First-principles data

Within a model fitted to full electron-phonon transport (PBEsol, on bands fitted to HSE06's), TbZnSbO (space group P4/nmm) is found to have a maximum n-type power factor of 7.3 μW/(cm K²). Within a model fitted to full electron-phonon transport (PBEsol, on bands fitted to HSE06's), Hg2ZnS3 (space group Cmc21) is found to have a maximum n-type power factor of 5.8 μW/(cm K²).